| Formula | Space group | Case | Method | ¹¹B quadrupolar coupling constant CQ [MHz] | N↑ − N↓ in the atom's Voronoi cell [electrons] | PAW-sphere s spin population of the atom [electrons] | net p-electron spin within the atom's projector augmented-wave sphere [electrons] |
|---|---|---|---|---|---|---|---|
| BN | F-43m | complex of a missing N atom and a H interstitial defect, charge +1, spin 1/2, about C3v symmetry, nucleus: B with 4 N at 1.55 to 1.56 Å, 3.51 Å from the atom with the most spin, mean of 3 alike | HSE | -0.08 | 0.007 | 0.001 | 0.005 |